{"formula": "clean Ir(111) surface", "case": "reacted WCl6 (split into Cl5W (on Ir) and Cl (on Ir)), coverage 0.98 per nm²", "xc": "r2SCAN on r2SCAN+rVV10 geometries", "remark": "other products may be lower", "work function with the adsorbate [eV]": 5.60}
{"formula": "(2×2)-O_hcp/Ru(0001) at θ_O = 0.25", "case": "reacted SiCl4 (split into Cl2Si (on O and Ru) and 2 × Cl (on Ru)), coverage 0.99 per nm²", "xc": "r2SCAN on r2SCAN+rVV10 geometries", "remark": "other products may be lower", "work function with the adsorbate [eV]": 5.45}
{"formula": "bare CoSi2(111) slab whose topmost trilayer is Si–Co–Si", "case": "reacted O3 (split into 2 × O (on Si) and O (on Co and Si)), coverage 0.91 per nm²", "xc": "r2SCAN on r2SCAN+rVV10 geometries", "remark": "other products may be lower", "work function with the adsorbate [eV]": 4.89}
{"formula": "clean TiN(100)", "case": "reacted Si(nPr)Cl3 (split into C3H7Cl2Si (on Ti) and Cl (on Ti)), coverage 0.86 per nm²", "xc": "r2SCAN on r2SCAN+rVV10 geometries", "remark": "other products may be lower", "work function with the adsorbate [eV]": 3.80}
{"formula": "clean RuAl(110)", "case": "intact adsorbed Si2Cl6, coverage 1.00 per nm²", "xc": "r2SCAN on r2SCAN+rVV10 geometries", "remark": "at best metastable, as a reacted form is lower", "work function with the adsorbate [eV]": 3.92}
{"formula": "O-covered Mo(110) (0.50 ML, threefold sites, 2×1)", "case": "reacted SiH4 (split into SiH3 (on O) and H (on Mo)), coverage 0.89 per nm²", "xc": "r2SCAN on r2SCAN+rVV10 geometries", "remark": "other products may be lower", "work function with the adsorbate [eV]": 4.70}